DFT results

Task: estimate the r2SCAN result for PdMoNb6 (space group Cmmm, No. 65).
Answer: heat of formation -0.1 eV/atom

Q: What does r2SCAN+D3(BJ) give for C9H14Cl6N2O4 (space group P21) (remark: doubtful: it includes the strain energy of another functional's geometry)?
A: The heat of formation is -0.5 eV/atom.

Task: estimate the PET-OMat-S (machine-learned potential) result for Al5Ru6P (space group Immm, No. 71).
Answer: heat of formation -0.6 eV/atom

Q: What does r2SCAN+rVV10 give for Mo2VSe4Te2 (space group P3m1, No. 156)?
A: The heat of formation is -0.6 eV/atom.

Q: What does rev-vdW-DF2 give for TiZrHfSe6 (space group P312, No. 149)?
A: The heat of formation is -1.3 eV/atom.

Q: What does LDA give for antiperovskite SnCa3O?
A: The heat of formation is -1.9 eV/atom.

Q: What does LDA give for Ti2FeSi2 (space group C2/m, No. 12)?
A: The heat of formation is -0.8 eV/atom.

Task: estimate the SevenNet-l3i5 (machine-learned potential) result for Ga4CoRuSc3 (space group P-6, No. 174).
Answer: heat of formation -0.6 eV/atom